SnGe2Te3 (Immm) was studied in r2SCAN+rVV10, where its Sn quadrupolar asymmetry parameter η$_Q$ equals 0.07, its EFG V$_{zz}$ (Ge) equals 1.17 ×10²¹ V/m², its magnitude of C$_Q$(Ge) equals 5.53 MHz and its maximum germanium nuclear quadrupole resonance (NQR) frequency equals 0.921 MHz.
Within DFT (r2SCAN), PtNi$_8$Si$_4$B$_2$ (I$\bar{4}$2m, #121) is found to have a Si quadrupolar asymmetry parameter η$_Q$ of 0.16.
Within DFT (r2SCAN), PtLa$_4$ (I4/m, #87) is found to have a La quadrupolar asymmetry parameter η$_Q$ of 0.25, an EFG V$_{zz}$ (Pt) of 9.58 ×10²¹ V/m² and a Pt quadrupolar asymmetry parameter η$_Q$ of 0.00.
Within DFT (r2SCAN), Ba3SrZn2 (P4/mmm) is found to have a Sr quadrupolar asymmetry parameter η$_Q$ of 0.00 and a Zn quadrupolar asymmetry parameter η$_Q$ of 0.00.
CaRhIrO6 (P-31c) was studied in DFT (r2SCAN), where its Rh quadrupolar asymmetry parameter η$_Q$ equals 0.12.
Ga$_2$Au$_2$ZrLa (P$\bar{6}$m2, #187) was studied in DFT (r2SCAN), where its Au quadrupolar asymmetry parameter η$_Q$ equals 0.00, its magnitude of C$_Q$(Au) equals 374 MHz and its maximum gold nuclear quadrupole resonance (NQR) frequency equals 187 MHz.
Within DFT (r2SCAN), Fe$_2$LaSiN (Cmcm, #63) is found to have a Si quadrupolar asymmetry parameter η$_Q$ of 0.07, an EFG V$_{zz}$ (N) of 0.25 ×10²¹ V/m², a N quadrupolar asymmetry parameter η$_Q$ of 0.41, a magnitude of C$_Q$(N) of 0.125 MHz and a maximum nitrogen nuclear quadrupole resonance (NQR) frequency of 0.107 MHz.
MnBa$_2$TeO$_6$ (Fm$\bar{3}$m, #225) was studied in r2SCAN+U, where its Ba quadrupolar asymmetry parameter η$_Q$ equals 0.00 and its EFG V$_{zz}$ (Mn) equals -0.01 ×10²¹ V/m².
The 121Sb Mössbauer spectrum of Sb2Te3 (Fdd2) was studied in r2SCAN+rVV10, where its Sb quadrupolar asymmetry parameter η$_Q$ equals 0.12.
PtCa$_2$Ge$_2$Si (Fmmm, #69) was studied in DFT (r2SCAN), where its Si quadrupolar asymmetry parameter η$_Q$ equals 0.18.
Ir$_5$Mg$_2$SiB$_2$ (P4/mbm, #127) was studied in DFT (r2SCAN), where its B quadrupolar asymmetry parameter η$_Q$ equals 0.51, its magnitude of C$_Q$(B) equals 0.155 MHz and its maximum boron nuclear quadrupole resonance (NQR) frequency equals 0.081 MHz.
Within DFT (r2SCAN), Hf4NiIr (I422) is found to have an Ir quadrupolar asymmetry parameter η$_Q$ of 0.00, a magnitude of C$_Q$(Ir) of 232 MHz and a maximum iridium nuclear quadrupole resonance (NQR) frequency of 116 MHz.